| compound | symmetry | system | functional | remark | result |
|---|---|---|---|---|---|
| CdLi2SiGe2 | R3m | neutral Ge on the Si site, cell size N_atoms = 24 | DFT (PBE) | - | density of states N(E) averaged over approximately EF ± 0.4 eV 0.224 states/eV per atom |
| V2Si3C5 | P3m1 | neutral C on the Si site (site 2 of 3), cell size N_atoms = 40 | DFT (LDA) | - | density of states N(E) averaged over approximately EF ± 0.4 eV 0.400 states/eV per atom; net spin magnetic moment per cell 0.000 μB; largest on-site spin moment 0.000 μB |
| MoTi3N2 | Imm2 | biaxial ε∥ = -3% on (001) ≡ {001}_tet | DFT (LDA) | - | density of states N(E) averaged over approximately EF ± 0.4 eV 0.662 states/eV per atom |
| Zr5TiN6 | P-6m2 | Nb substituting for Zr (site 2 of 3), x_Nb = 20% | optB88-vdW | - | density of states N(E) averaged over approximately EF ± 0.4 eV 0.329 states/eV per atom |
| TaSi4C5 | Imm2 | P substituting for Si (site 2 of 2), x_P = 25% | DFT (PBEsol) | - | density of states N(E) averaged over approximately EF ± 0.4 eV 0.235 states/eV per atom |
| ordered Rb3P0.5As0.5 | P-6m2 | - | PBEsol+D3(BJ) | - | density of states N(E) averaged over approximately EF ± 0.4 eV 0.149 states/eV per atom |
| SiTiN2 | R-3m | W substituting for Ti, site fraction 1/7 | optB88-vdW | - | density of states N(E) averaged over approximately EF ± 0.4 eV 0.253 states/eV per atom |
| BaSrTa2O6 | P4/mmm | - | r2SCAN+D3(BJ) | - | density of states N(E) averaged over approximately EF ± 0.4 eV 0.245 states/eV per atom |
| aluminum antimonide | Cmcm | neutral Sb on the Al site, cell size N_atoms = 32 | DFT (PBEsol) | - | density of states N(E) averaged over approximately EF ± 0.4 eV 0.382 states/eV per atom |
| AlGa3As4 | Pm-3m | - | DFT (r2SCAN) | - | density of states N(E) averaged over approximately EF ± 0.4 eV 0.467 states/eV per atom |
| 2H-niobium disulfide | - | neutral N interstitial, cell size N_atoms = 24 | rSCAN | doubtful | density of states N(E) averaged over approximately EF ± 0.4 eV 0.441 states/eV per atom |
| hcp palladium | - | neutral lattice vacancy, cell size N_atoms = 36 | TPSS | doubtful | density of states N(E) averaged over approximately EF ± 0.4 eV 1.652 states/eV per atom |